CsSnS3 (P-1, triclinic), element: S, site: S2
functional: BSE on r²SCAN
depth of the S K edge's first peak under the conduction band by the Bethe-Salpeter equation: 1.1 eV
linear dichroism of the S K edge: 0.53 Mb